Calculated properties

1. Ca₂Cs₃Br₇ (I4/mmm, No. 139): r2SCAN+rVV10 mean electron mass 0.40 electron masses
2. C₄H₁₂Mo₅N₂O₁₆ (C2/c, No. 15): r2SCAN+U+rVV10 energy of formation -1.1 eV per atom
3. NiTi₄O₂₀P₄ (P2₁/c, No. 14): r2SCAN+U energy above hull 68 meV/atom, density 3.31 g/cm³
4. Zn₁₂NbHf₃ (P4/mmm, No. 123): r2SCAN meta-GGA reflectance (450 nm) 41 %, reflectance (550 nm) 41 %, reflectance (633 nm) 50 %, reflectance (650 nm) 51 %
5. SnNiSbO₆ (C2/c, No. 15): r2SCAN+U elastic constant (C46) -4.4 GPa
6. GaInRh (Pnma, No. 62): r2SCAN meta-GGA states at the Fermi level 0.30 per eV per atom
7. PdNiBaGe₂ (I-4m2, No. 119): r2SCAN meta-GGA permittivity at 633 nm (ε1) -4.7, permittivity at 633 nm (ε2) 9.6
8. IrYB₄ (Pbam, No. 55): r2SCAN meta-GGA reflectance (450 nm) 40 %, reflectance (550 nm) 37 %, reflectance (633 nm) 37 %, reflectance (650 nm) 37 %
9. BaGe2O2N2 (Pbcn): HSE06 hybrid DFT calculated band gap 4.8 eV
10. Al₃RhRu₂ (Cmmm, No. 65): r2SCAN meta-GGA states at the Fermi level per eV per atom of its element (Ru 4d) 1.31, states at the Fermi level per eV per atom of its element (Rh 4d) 0.47, states at the Fermi level per eV per atom of its element (Al 3p) 0.14
11. ordered Ba₀.₇₅Ca₀.₂₅Mg₂ (R3m, No. 160): r2SCAN meta-GGA elastic constant (C11) 43.4 GPa, elastic constant (C12) 15.5 GPa, elastic constant (C13) 14.8 GPa, elastic constant (C33) 42.4 GPa, elastic constant (C44) 13.3 GPa, elastic constant (C14) -1.8 GPa
12. C₈H₁₇NO₂ (P2₁, No. 4): r2SCAN + spin-orbit coupling valence spin splitting 8 meV, conduction spin splitting 0.00 meV
13. delta-zinc dichloride: r2SCAN+rVV10 energy above hull 0.0 meV/atom, cohesive energy 2.86 eV/atom, density 3.12 g/cm³ [measured: density = 2.98 g/cm³ (δ, calculated from lattice parameters); ZnCl2 (phase not stated): cohesive energy = 188.6 kcal/mol]
14. Al₄ZrSc₃ (Pmma, No. 51): r2SCAN meta-GGA mean Bader charge (Sc) 1.27 e, mean Bader charge (Zr) 0.63 e, mean Bader charge (Al) -1.11 e
15. TaRh5Zn4 (P4/mmm): r2SCAN meta-GGA elastic constant (C11) 244 GPa, elastic constant (C12) 166 GPa, elastic constant (C13) 162 GPa, elastic constant (C33) 284 GPa, elastic constant (C44) 91.9 GPa, elastic constant (C66) 116 GPa
16. Li2MnNpO6 (R3): r2SCAN meta-GGA distance to the next valence band of its spin 0.29 eV, distance to the valence top of the other spin 0.46 eV
17. Mo₂NbSe₄S₂ (R3m, No. 160): HSE06 hybrid DFT sizes of the largest moments within atomic spheres (Nb) 0.42 μB
18. Pt₄Ru (R-3m, No. 166): r2SCAN meta-GGA mean interband ε2 from 800 to 2500 nm 92
19. Ni7Sn8 (P2/m): r2SCAN meta-GGA mean Bader charge (Ni) -0.38 e, mean Bader charge (Sn) 0.33 e
20. Fe(BF4)3 (P63/m): r2SCAN+U+rVV10 bulk modulus 27 GPa
21. Ni₂Mg₅Y₄ (P2/m, No. 10): r2SCAN meta-GGA electrons per atom (filled shells, Y 4d) 2.5, band centre from the Fermi level (filled shells, Y 4d) -1.59 eV, electrons per atom (filled shells, Ni 3d) 8.9, band centre from the Fermi level (filled shells, Ni 3d) -1.97 eV
22. BiPd₂Zr (P4/mmm, No. 123): r2SCAN meta-GGA field gradient Vzz (Zr) 4.36 ×10²¹ V/m², field gradient's asymmetry (Zr) 0.00, quadrupole coupling size (Zr) 18.5 MHz, highest NQR line (Zr) 5.56 MHz, field gradient Vzz (Pd) -7.98 ×10²¹ V/m², field gradient's asymmetry (Pd) 0.00
23. AlPd₆Ti (P4/mmm, No. 123): r2SCAN meta-GGA energy of formation -0.7 eV per atom
24. Ga₂RuLa₂ (C2/m, No. 12): r2SCAN meta-GGA mean Bader charge (La) 1.19 e, mean Bader charge (Ru) -1.03 e, mean Bader charge (Ga) -0.68 e
25. magnesium metavanadate (C2/m, No. 12): r2SCAN meta-GGA shear modulus 24.4 GPa, Young's modulus 60.8 GPa, Poisson ratio 0.25, density 3.17 g/cm³, hydrostatic bulk modulus 27.1 GPa, universal anisotropy index 15
26. OsTc₄Ta₅ (P4/mmm, No. 123): r2SCAN meta-GGA volume 16 Å³ per atom
27. BiCaRb (P4/nmm, No. 129): r2SCAN+rVV10 electron density of states mass 0.19 m_e, effective density of conduction states at 300 K 2.1e+18 per cm³, distance to the next conduction band 0.99 eV, hole mass 2.6 m_e, hole density of states mass 9.3 m_e, effective density of valence states at 300 K 7.1e+20 per cm³
28. Tl2CdIn3F12 (R-3m): r2SCAN meta-GGA energy of formation -2.4 eV per atom
29. VIrGe (P-6m2): r2SCAN meta-GGA electrons per atom (filled shells, Ge 4p) 2.9, band centre from the Fermi level (filled shells, Ge 4p) -4.51 eV
30. magnesium indium selenide (Fd-3m, No. 227): r2SCAN+rVV10 mean Bader basin volume (Mg) 7.1 Å³, mean Bader basin volume (In) 16.4 Å³, mean Bader basin volume (Se) 34.9 Å³
31. (NH₄)₂CuBr₄·2H₂O (P4₂/mnm, No. 136): r2SCAN+rVV10 electron mass (in the ab plane) 41 m_e, electron mass (along c) 25 m_e
32. MnTaSi (Pnma, No. 62): r2SCAN meta-GGA (remark: metallic, and in good metals electrons carry most of the heat) bulk over shear modulus 1.60, longitudinal sound speed 6.05 km/s, transverse sound speed 3.53 km/s, mean sound speed 3.92 km/s, Debye temperature 485 K, minimum lattice thermal conductivity 1.3 W/(m K)